First-principles data

rev-vdW-DF2 predicts that a single titanium atom adsorbed on a suspended GaS monolayer (remark: the same atoms are lower as another defect; such values missed their lab check) has a charge-state transition level (-/0) referenced to the VBM of 2.54 eV, a charge-state transition level (-/0) under the CBM of -0.11 eV and an ε(0/-1) − E_vac of -3.91 eV.